formula; space group; case; theory; remark; surface formation energy with respect to the bulk and H₂ molecules [J m⁻²]
SiGe (100) surface; Iba2; hydrogen-terminated film, 6.8 Å thick; PBEsol; -; 0.227
open-framework Si (Si24); Cmcm; (001) surface, hydrogen-terminated film, 6.3 Å thick; PBEsol; -; 0.097
Si₃Ge₂Sn (112̄0) surface; P3m1; hydrogen-terminated film, 4.1 Å thick; LDA; doubtful: it includes the strain energy of another functional's geometry; 0.023
4H-SiC (101̄0) surface; P6₃mc; hydrogen-terminated film, 8.0 Å thick; PBEsol; -; -0.029